At the r²SCAN level, interstitial oxygen near the interface between amorphous Al₂O₃ and the underlying amorphous InGaZnO₄ (4.1 Å into the amorphous InGaZnO4 from interface 2, bonded to 1 Ga + 1 O + 1 Zn at charge 0, bonded to 1 Al + 2 In + 1 Zn at charge -2) (remark: one site in one model; shallow levels aren't counted; includes a wider rearrangement of the stack; its depth differs with its charge) shows a most stable defect charge state with the Fermi energy at the amorphous InGaZnO₄ valence-band edge of 0.00 e and a q(EF = E_CBM), a-InGaZnO₄ of -2 e. At the HSE level, N_O + F near the interface of amorphous SiO₂ on amorphous InGaZnO₄ (1.3 Å into the amorphous InGaZnO4 from interface 1) (remark: one site in one model; shallow levels aren't counted; includes a wider rearrangement of the stack; its depth differs with its charge) shows a most stable defect charge state with the Fermi energy at the amorphous InGaZnO₄ valence-band edge of 6 e and a q(EF = E_CBM), a-InGaZnO₄ of -2 e.